First-principles data

Formula & Space group & System & Functional & Remark & Result \\
\hline
the reaction Al(N(CH3)2)3* → Al(N(CH3)2)2* + N(CH3)2* on Al-terminated RuAl(100) precovered with 2.5 (Cp) per nm² & - & 1.61 nm² cell & harmonic transition-state theory on rev-vdW-DF2 & this method missed its lab check on clean surfaces' barriers; any barrier to entering the layer is left out; may be too fast, as any rise to the separated fragments isn't counted & log10 of the reaction probability per collision from the gas (300 °C, if the layer doesn't block it) -6.6 \\
hydroxylated monoclinic HfO2(001), with 7.6 bridging OH per nm² & - & reaction O-H* + O-GaMe2* → (O)2GaMe* + CH4 (later ligand exchange; following O-H* + GaMe3 → O-GaMe2* + CH4; the grafted Ga is bonded to two O of the surface), 1.06 nm² cell & HSE06-D3(BJ)//r2SCAN+rVV10 & not checked against measurements & reaction energy (to the separated products, at the best site found) -0.26 eV \\
O interstitial near the HfO2–Si(001) interface & - & 0.7 Å into the Si from interface 1, the upper (001) face of Si against HfO2, bonded to 2 Hf + 1 Si at charge 0, bonded to 3 Hf at charge -2 & r²SCAN & one site in one model; includes a wider rearrangement of the stack; its rebonding leaves an atom further out short of a bond; the defect moves or rebonds away from this site; not converged with the cell's size; its depth differs with its charge; the same calculation in HSE06 missed its lab check & effective correlation energy U (charge -1) -1.96 eV \\
Ti2AlC & P63/mmc & Li on Ti's site & RPBE on r2SCAN geometries & not checked against measurements; a structure wasn't relaxed in its final electronic state & solution energy (against bulk Li and bulk Ti) 2.82 eV \\
the reaction Co(tmeda)(C2H5)Cl* + H* → Co(tmeda)Cl* + C2H6* on Co(0001) & - & tmeda: tetramethylethylenediamine & harmonic transition-state theory on optB88-vdW//rev-vdW-DF2 & the same calculation in rev-vdW-DF2 missed its lab check on barriers; a pose with a barely broken bond is lower; the barrier may be far too high, as the path may not begin at the reactant's lowest pose; further bonds break past the saddle & log10 of the backward rate constant in s⁻¹ (300 °C, per site at unit coverages) -6.9 \\
ordered Hf0.5Zr0.5O2 & Pc, No. 7 & F_O–Y_Zr, polar orthorhombic phase, Hf and Zr in alternate (001) planes, charge +1, spin 1/2, on the O site with 1 Hf and 2 Zr at a mean 2.11 Å, about C1 symmetry, nucleus: Y with 1 F at 2.20 Å and 6 O at 2.20 to 2.37 Å, part of the defect, 2.37 Å from the atom with the most spin & PBEsol on HSE06 geometries & a lower, rearranged state exists; the isotropic part lacks core polarization & isotropic ⁸⁹Y hyperfine coupling a 1.21 MHz; axial ⁸⁹Y hyperfine coupling b (A∥ = a + 2b) -0.54 MHz \\
AlSb & F-43m, No. 216 & substitutional Cd on the Al site at the Al-core 30° Shockley partial, Burgers vector 1/6⟨112⟩, line along ⟨110⟩, glide plane (111), core structure: glide set, with its core atoms paired along the line, one defect per 17.5 Å of line & r²SCAN & this method missed its lab check in Si; includes the potential of a charged line, which depends on the cell & binding energy to the dislocation (positive if they attract, Fermi level 0.14 eV above the valence band) 0.96 eV; binding energy to the dislocation (positive if they attract, Fermi level 1 eV above the valence band) 0.11 eV \\
cubic BN (F-43m) containing 5.3×10²¹ cm⁻³ substitutional C on N sites (6.25% site fraction) & - & periodic dopants in the neutral charge state, lattice vectors of the r2SCAN-relaxed undoped host, spin-orbit effects omitted & r²SCAN & the same calculation in HSE06 missed its lab check & theoretical change in the band gap on doping (between the host-like band edges) -0.334 eV \\
Ge(100)-p(2×2) (clean, buckled dimers) & - & Cl atom (bonded to Ta, and to Ge of the surface) of intact adsorbed TaCl5, areal coverage of 0.78 per square nanometer & HSE06 ΔSCF on r2SCAN+rVV10 geometries & not checked against measurements & core-level Cl 2p3/2 binding-energy shift (relative to Cl bonded to Ta in gaseous TaCl5, a mean over 5 such atoms) -2.35 eV \\
regular Si–N bond near the nitrided SiO2/Si(001) interface & - & 0.0 Å into the amorphous SiO2 from interface 2, total charge 0, reaction: Si-N + H2 → Si-H + H-N & r2SCAN+rVV10 & one path at one site in one model; not checked against measurements & energy of the initial state relative to the neutral site alone and H2 in the gas 0.43 eV; energy of the transition state relative to the neutral site alone and H2 in the gas 2.13 eV; energy of the final state relative to the neutral site alone and H2 in the gas 1.04 eV \\
ferroelectric o-phase (Pca21) Hf0.5Zr0.5O2 (001) layer between two grounded O-terminated RuO2 (100) contacts & - & 8 cation planes thick, ordered alloy, rutile RuO2 strained to fit the film, abrupt single-domain model, polarization counted from cubic fluorite, with 1/2 O removed and 1/2 F added for each outermost cation at its top interface & r2SCAN+rVV10 & not checked against measurements; an electrode reconstructed; sensitive to spin; such voltages were far off in lab checks, mostly with the wrong sign & built-in voltage (top electron barrier minus bottom, at zero displacement field) -0.18 V \\
rutile TiO2 & P42/mnm & Ga on Ti's site next to a vacancy of O, charge +2, spin 1/2, about C1 symmetry, nucleus: Ti with 6 O at 1.90 to 2.01 Å, 4.44 Å from the atom with the most spin & HSE & - & principal ⁴⁷Ti hyperfine value (smallest in size) -0.45 MHz; principal ⁴⁷Ti hyperfine value (middle in size) -0.49 MHz; principal ⁴⁷Ti hyperfine value (largest in size) -0.92 MHz; core-polarization part of the isotropic ⁴⁷Ti hyperfine coupling 0.01 MHz \\
a free-standing (001) film of 6 cation layers cut from antipolar orthorhombic (Pbca) Hf0.5Zr0.5O2 & - & indexed on a 10.0 × 5.2 × 5.1 Å cell, Hf and Zr in alternate planes, bare, doped with 1 Si for Hf per 53 Å² cell, dopants in the outermost cation layer & LDA on r2SCAN+rVV10 geometries & not checked against measurements & solution energy (taking up α-cristobalite and giving off monoclinic HfO2) -0.495 eV per Si; change on doping in the vacuum-level step (face near the dopants minus far face) 0.16 eV \\
AlAs & F-43m & cleavage on the (111) plane, cut between atomic planes 2.46 Å apart, with Al outermost on one side and As on the other & r²SCAN & - & largest atomic magnetic moment (at a rigid opening of 1.9 Å) 0.26 μB; largest atomic magnetic moment (at a rigid opening of 2.6 Å) 0.31 μB; largest atomic magnetic moment (at a rigid opening of 3.6 Å) 0.32 μB \\
AlN & P63mc, No. 186 & aluminum recoil atom, B4 (wurtzite) structure, knock-on atom with 4 bonds to N, 192-atom box at 0 K, knock-on direction [-0.73 1 -0.27 -0.28], 43° from aiming at a first neighbour, N atom at forward distance 3.5 Å and lateral offset 1.0 Å, one simulation with 88.7 eV initial kinetic energy & PBEsol on r2SCAN geometries & not checked against measurements & potential energy over the perfect crystal's (at the trajectory's highest frame) 60.22 eV \\
HfC & Fm-3m, No. 225 & Fe diffusion via vacancies, substitutional on the Hf site, paired with V_Hf & r²SCAN & this method missed its lab check; a lower path may be missing & activation energy of diffusion at a fixed vacancy concentration 3.27 eV \\